Calculated properties

r²SCAN+rVV10 gives double perovskite Sr2AlTaO6 (Fm-3m, cubic) a theoretical widest gap near the Fermi level of 4.138 eV and a theoretical gap between filled and empty levels of 4.138 eV. HSE06 gives orthorhombic WP2 a density of states within about 0.4 eV of the Fermi level of 0.133 states/eV per atom. HSE06 gives Ti8C5 (R-3m, rhombohedral) (remark: doubtful: the average over energy may be far from the value at the Fermi level itself, and can even change the other way) a density of states within about 0.4 eV of the Fermi level of 0.331 states/eV per atom. PET-OMAD-S (machine-learned potential) predicts that a neutral S-site vacancy (VS) in AuAlS2 (R-3m, rhombohedral) (64-atom cell, chemical potentials of the pure elements) has a formation energy of 2.26 eV. PBEsol predicts that a neutral Ag-site vacancy (VAg) (next to 10 Ag and 2 Pt) in PtAg7 (Fm-3m, cubic) (supercell size: 32 atoms, chemical potential limit: Pt-rich) has a formation energy of 1.17 eV. r2SCAN gives a neutral Al-site vacancy (VAl) in YAu2GaAl (P4/nmm, tetragonal) (calculated in a cell of 30 atoms) a density of states within about 0.4 eV of the Fermi level of 0.467 states/eV per atom. PBEsol+DMFT predicts that Ni2Fe2CoPd2 (Pm, monoclinic) has a largest lasting moment of a d shell in the paramagnet of 2.437 μB and a largest instantaneous moment of a d shell of 2.712 μB. LAK predicts that HfSi (C2/c, monoclinic) has a density of states within about 0.4 eV of the Fermi level of 0.285 states/eV per atom. SCAN+rVV10 predicts that MgCuSb (Pnma, orthorhombic) has a density of states within about 0.4 eV of the Fermi level of 0.134 states/eV per atom. MS-B86bl predicts that Ta substituting for Sc in MgScRhIn3 (Pmma) (1 in 4) has a density of states within about 0.4 eV of the Fermi level of 0.424 states/eV per atom. PBEsol gives H substituting for O (site 1 of 4) in GeTi3O8 (P2/m) (6.25% H) (remark: doubtful: the moment doesn't fit the electron count, so bands are partly filled on this k-mesh) a net spin moment of the cell of 0.503 μB and a largest spin moment on one atom of 0.167 μB. MACE-MPA-0 (machine-learned potential) predicts that InAsF6 (R-3, rhombohedral) (remark: doubtful) has a volume of 17.4 Å³ per atom.